{"compound": "gas-phase formation of WO2(OH)2 and HCl from WO2(OH)Cl and H2O by protonolysis", "method": "CCSD(T)//ωB97X-D3(BJ)", "remark": "the same calculation in ωB97M-V missed its lab check on transition metals' reaction enthalpies", "ΔH of reaction at 298 K [kJ mol⁻¹]": 19.7}